Simulation summary

C2H4* → 2 CH2* on Ni(111) by rev-vdW-DF2 => C···C distance in the TS, breaking bond 2.03 Å, ν_imag of the transition state (magnitude, slab frozen) 429 cm-1, net Bader charge of the adsorbate at the transition state -0.59 e, ΔZPE‡ (forward) -0.12 eV
CCC(a) → C2(a) + C(a) on the rhodium (111) surface by rev-vdW-DF2 (remark: the barrier may be too low, as DFT didn't follow the whole path) => C···C distance in the TS, breaking bond 2.02 Å, ν_imag of the transition state (magnitude, slab frozen) 208 cm-1, net Bader charge of the adsorbate at the transition state -0.92 e, ΔZPE‡ (forward) -0.06 eV
CCHCO* dissociation into CHC* and CO* on Ir(211) by rev-vdW-DF2 => C···C distance in the TS, breaking bond 1.74 Å, ν_imag of the transition state (magnitude, slab frozen) 425 cm-1, net Bader charge of the adsorbate at the transition state -0.58 e, ΔZPE‡ (forward) -0.06 eV
CC(C)O(a) → CCO(a) + C(a) on the ruthenium (10-15) surface by rev-vdW-DF2 => C···C distance in the TS, breaking bond 2.08 Å, ν_imag of the transition state (magnitude, slab frozen) 432 cm-1, net Bader charge of the adsorbate at the transition state -1.43 e, ΔZPE‡ (forward) -0.06 eV
the reaction CHCO* → CH* + CO* on Mo(110) by rev-vdW-DF2 => C···C distance in the TS, breaking bond 1.89 Å, ν_imag of the transition state (magnitude, slab frozen) 401 cm-1, net Bader charge of the adsorbate at the transition state -1.55 e, ΔZPE‡ (forward) -0.07 eV
CHC(O)O* dissociation into CO2* and CH* on Cu(111) by rev-vdW-DF2 => C···C distance in the TS, breaking bond 2.14 Å, ν_imag of the transition state (magnitude, slab frozen) 345 cm-1, net Bader charge of the adsorbate at the transition state -0.85 e, ΔZPE‡ (forward) -0.06 eV
CCHCHCHC* → CHCHC* + CHC* on Al-terminated γ-TiAl(110) by rev-vdW-DF2 (remark: a much lower path may exist) => C···C distance in the TS, breaking bond 2.06 Å, ν_imag of the transition state (magnitude, slab frozen) 295 cm-1, net Bader charge of the adsorbate at the transition state -4.59 e, ΔZPE‡ (forward) -0.09 eV
CHCCH* dissociation into CHC* and CH* on W(110) by rev-vdW-DF2 => C···C distance in the TS, breaking bond 1.91 Å, ν_imag of the transition state (magnitude, slab frozen) 412 cm-1, net Bader charge of the adsorbate at the transition state -2.02 e, ΔZPE‡ (forward) -0.05 eV